DFT results

With DFT (PBEsol), we obtain for the (001) surface plane of intermetallic RhCo3Ni2Al6 (C2/m, monoclinic) (18.3 Å thick) a magnetization M of 0.0 Bohr magnetons per atom.

With HSEsol, we obtain for Mn2ZrWO8 (manganese zirconium tungsten oxide) (Cmmm, orthorhombic) (remark: not the ground state) a magnetization M of 0.7 Bohr magnetons per atom.

Calculations on MnBiO4 (manganese bismuth oxide) (Cmmm, orthorhombic) with r2SCAN+rVV10 yield a magnetization M of 0.6 Bohr magnetons per atom.

Calculations on the (11-20) surface of BaVRuO6 (P312) (10.2 Å film) with HSE12 (remark: not the ground state) yield a magnetization M of 0.1 Bohr magnetons per atom.